DFT results

At the transition-state theory on optB88-vdW//r2SCAN+rVV10 (no better than guessing on published processes) level, the initial uptake of bis(ethylcyclopentadienyl)ruthenium after the inhibitor chlorotrimethylsilane (100 Pa; a layer with a one-molecule gap in each cell wherever it stays) on clean Ru(0001) vs. SiOCH modelled as methylated a-SiO2 with 2.8 Si-CH3/nm² and 1.4 OH/nm² (precursor supplied at 10 Pa) (remark: r2SCAN+rVV10 missed its lab check on sticking probabilities; first steps on ideal surfaces, not a film's selectivity; one patch of a glass that a learned potential made; the limits are for a further step that takes 1 s or no time; the slab may have a lower form; this approach missed its lab check on selectivity; uptake on Ru(0001) may be too high; uptake on SiOCH may be too high) shows a lower limit of the common logarithm of the Ru(0001)-to-SiOCH uptake-rate ratio at 150 °C of 14.4 and an upper limit of log10 of the uptake rate on Ru(0001) over that on SiOCH at 150 °C of 18.1.